First-principles data

[ωB97M-V//ωB97X-D3(BJ)] gaseous Mn(CO), name: carbonylmanganese: Mn 4s share of the orbital emptied by vertical ionization = 100 %, root-mean-square radius of the orbital emptied by vertical ionization = 1.9 Å